Compound & Case & Method & Remark & Result \\
\hline
InGaZnO$_4$ in the amorphous phase & Ga atom (bonded to 4 O; 3.73 Å from the defect) at interstitial H (charge +1; as a hydroxyl; nearest metals Ga at 2.6 Å, In at 2.7 Å, In at 2.7 Å, Ga at 3.0 Å and Zn at 3.4 Å) & HSE06 on r2SCAN geometries & such values missed their lab check; a learned potential made the glass; includes a lasting rearrangement of the glass & ⁷¹Ga quadrupole coupling constant (C_Q) 21.5 MHz \\
a-In-Ga-O (cation ratio In:Ga = 1:1) & Ga atom (bonded to 5 O; 3.10 Å from the defect) at interstitial H (charge -1; as a hydroxyl; nearest metals Ga at 2.4 Å, In at 2.7 Å, In at 2.8 Å, Ga at 3.0 Å and Ga at 3.1 Å) & HSE06 on r2SCAN geometries & such values missed their lab check; a learned potential made the glass; it may ionize in a larger cell; metals trap two of the electrons, and in HSE06 such forms are almost never as stable as charge +1 & ⁷¹Ga quadrupole coupling constant (C_Q) 21.9 MHz \\
a-Ga-Zn-O (cation ratio Ga:Zn = 2:1) & Ga atom (neighbours O at 1.91, 1.92, 2.11 and 2.17 Å; H at 1.54 Å; nearest metal Ga at 2.83 Å; 1.54 Å from the defect) at an O vacancy with one H 2.6 Å away (charge -1; as H on metal; the missing O was bonded to 3 Ga; the metals nearest to the vacant site are Ga at 1.4 Å, Ga at 1.6 Å, Ga at 2.2 Å, Ga at 3.4 Å and Zn at 3.4 Å) & HSE06 on r2SCAN geometries & such values missed their lab check; a learned potential made the glass; metals trap two of the electrons; the sign means little, as η is near 1 & ⁷¹Ga quadrupole coupling constant (C_Q) -40.4 MHz; η$_Q$ 1 \\
In-Ga-Zn oxide (amorphous, 2:3:1 metal atomic ratio) & Ga atom (with a share of the trapped electrons; neighbours O at 1.88, 1.91 and 1.95 Å; nearest metal In at 2.65 Å; 1.81 Å from the defect) at an O vacancy (charge 0; the missing O was bonded to 1 In and 2 Ga; nearest metals In at 1.3 Å, Ga at 1.8 Å, Ga at 2.4 Å, In at 3.3 Å and Zn at 3.5 Å) & LAK on r2SCAN geometries & such values missed their lab check; a learned potential made the glass & ⁷¹Ga quadrupole coupling constant (C_Q) -21.3 MHz; η$_Q$ 0.24 \\
amorphous In-Ga oxide (In:Ga = 2:1) & Ga atom (neighbours O at 1.84, 1.88 and 1.92 Å; H at 1.53 Å; nearest metal In at 3.15 Å; 1.53 Å from the defect) at an O vacancy holding two H (charge 0; as two H on metals; the missing O was bonded to 1 In and 2 Ga; nearest metals Ga at 2.0 Å, Ga at 2.1 Å, In at 2.4 Å, In at 2.9 Å and Ga at 3.6 Å) & r2SCAN & such values missed their lab check; a learned potential made the glass & ⁷¹Ga quadrupole coupling constant (C_Q) -28.0 MHz; η$_Q$ 0.57 \\
a-Ga-Zn-O (cation ratio Ga:Zn = 5:1) & Ga atom (bonded to 5 O; 3.76 Å from the defect) at an O vacancy (charge +2; the missing O was bonded to 2 Ga and 1 Zn; nearest metals Ga at 1.6 Å, Ga at 2.4 Å, Zn at 2.8 Å, Ga at 3.4 Å and Ga at 3.6 Å) & LAK on r2SCAN geometries & such values missed their lab check; a learned potential made the glass; the sign means little, as η is near 1 & ⁷¹Ga quadrupole coupling constant (C_Q) -13.8 MHz \\
In-Ga-Zn oxide (amorphous, 1:2:1 metal atomic ratio) & Ga atom (with a share of the trapped electrons; neighbours O at 1.87, 1.90 and 1.98 Å; nearest metal In at 2.66 Å; 1.6 Å from the defect) at an O vacancy (charge 0; the missing O was bonded to 1 In and 2 Ga; nearest metals Ga at 1.6 Å, In at 1.9 Å, Ga at 2.4 Å, Zn at 2.8 Å and In at 3.6 Å) & LAK on r2SCAN geometries & such values missed their lab check; a learned potential made the glass & ⁷¹Ga quadrupole coupling constant (C_Q) 22.8 MHz; η$_Q$ 0.81 \\
Ga$_2$O$_3$ in the amorphous phase & Ga atom (bonded to 5 O at 1.84 to 2.11 Å), defect-free, melt-quenched sample 7 & LAK on r2SCAN geometries & such values missed their lab check; a learned potential made the glass & ⁷¹Ga quadrupole coupling constant (C_Q) -29.0 MHz \\